tetragonal Na2TlNbO4 (I-42m, no. 121), -3% biaxial strain in the (001) plane, other dimensions held by r2SCAN+D3(BJ) → strain energy per atom 13.87 meV atom⁻¹, average in-plane stress (σxx + σyy)/2 (tensile > 0) -4.992 GPa